Q: What does RPBE//rev-vdW-DF2 give for the (111) surface of ZrSi2 in Cmcm (outer planes as cut: Si/Zr/Zr/Si at depths of 0.0/0.1/0.9/1.0 Å, axes: 3.7 × 14.8 × 3.7 Å) (remark: not checked against measurements)?
A: The work function φ is 3.77 eV.
Measurements on ZrSi2 (Cmcm) find a work function of 3.95 eV.

Task: estimate the LDA result for polar orthorhombic (Pca21) HfO2 with Gd on 12.5% of the cation sites and Nb on 12.5% of the cation sites (unstressed, one Hf24Gd4Nb4O64 SQS, uniform polarization inversion, polar → tetragonal → reversed polar) (remark: not checked against measurements).
Answer: ΔEsw (switching barrier) 43.9 meV per formula unit, E_reversed − E_initial (dopants fixed in place) -4.1 meV per formula unit and spontaneous polarization Ps (half the switched charge along c) 56.3 μC/cm²

Task: estimate the harmonic transition-state theory on RPBE//rev-vdW-DF2 result for the reaction of adsorbed cyclo[C(O)CHCHCHCHCHCHCH] with adsorbed O to adsorbed cyclo[C(O)CCHCHCHCHCHCH] and OH on Cu(111).
Answer: log10(kf/s⁻¹) at 200 °C, per site at unit coverages 4.0, log10(kf/s⁻¹) at 300 °C, per site at unit coverages 5.6, log10(kf/s⁻¹) at 400 °C, per site at unit coverages 6.8 and log10(k_rev/s⁻¹) at 300 °C, per site at unit coverages 5.9

Q: What does a mean-field microkinetic model on r2SCAN+rVV10//rev-vdW-DF2 (worse than guessing on published processes) give for two-step (AB) thermal ALD of Mo on single-crystal Mo(110), A = MoOCl3, B = (CH3)2NNH2 (doses: 10 Pa for 2 s then 100 Pa for 10 s, with 5 s purges) (remark: this model missed its lab check; saturation is unsure, as dense layers rebuild the surface; no growth of Mo, with solid MoO2 favoured; that may be false, as this functional puts deposition too far uphill)?
A: The net growth per cycle (GPC) of Mo at 200 °C is 0.00 atoms/nm², the net growth per cycle (GPC) of Mo at 300 °C is 0.00 atoms/nm² and the net growth per cycle (GPC) of Mo at 400 °C is 0.00 atoms/nm².

Task: estimate the r2SCAN+rVV10 result for one HF molecule in H-free amorphous silicon oxycarbide with 9 at.% C (Si42C10O64 model) (lowest-energy interstitial site of one cell, centre 2.62 Å from the nearest pristine host atom, shortest contact with the host H···O 1.69 Å, static configuration) (remark: the glass is a bond-switching model; for the intact gas, which may also react with the glass).
Answer: overall charge on the molecule by Bader partitioning -0.03 e, bond distance within the molecule 0.959 Å, maximum host-atom displacement 0.30 Å and distortion energy of the glass matrix 0.11 eV

Q: What does PBEsol give for Ru on Ir's site at the 1/2⟨110⟩ 60° dislocation in Ir in Fm-3m (Burgers vector 1/2⟨110⟩, line along ⟨110⟩, glide plane (111), one defect per 8.1 Å of line)?
A: The dNN(Ru) at the dislocation core is 2.6 Å, the q_Löwdin(Ru) at the dislocation core is 0.12 e, the distance of the lowest-energy site from the dislocation core centre is 5.6 Å and the excess Voronoi cell volume at its preferred segregation site in the solute-free core is -3.2 %.

Q: What does scalar-relativistic PBE0 give for an isolated pair of neutral Ar and Os atoms (lowest electronic state found, relative to the separate atoms) (remark: not checked against measurements)?
A: The two-body interaction energy at 0.7 Å separation is 605.2 eV, the two-body interaction energy at 0.8 Å separation is 365.5 eV and the two-body interaction energy at 0.9 Å separation is 224.2 eV.

Q: What does r2SCAN give for a platinum atom occupying an aluminum lattice site (Pt_{Al}) in wurtzite aluminum nitride (net charge -3, off-centre Pt in the optimised geometry)?
A: The on-site force constant of Pt along the softest direction is 4.7 eV/Å², the middle eigenvalue of the on-site force-constant matrix of Pt is 11.3 eV/Å² and the Pt self-force constant along the stiffest principal axis is 18.7 eV/Å².